Calculated properties

Neutral antisite Rh on the Au sublattice (RhAu) in AuCu₂Rh (space group P4/mmm, #123) (vs. pure elements, 32 atoms/cell) was studied in optB88-vdW (remark: doubtful: it includes the strain energy of another functional's geometry), where its defect formation energy equals 0.45 eV.
A neutral Te vacancy (site 1 of 2) in PbSn2Te3 (space group Immm) (30-atom cell, from the pure elements) was studied in r²SCAN (remark: doubtful), where its defect formation energy equals 2.17 eV.
C₄SiTa₂Ti (space group P3m1, #156) was studied in PBEsol, where its volume per atom equals 12.7 Å³/atom.
Within LDA, the (110) surface of Pb2HgO2Cl2 (space group C2/m) (7.3 Å film) is found to have an electron affinity (EA) of 3.83 eV.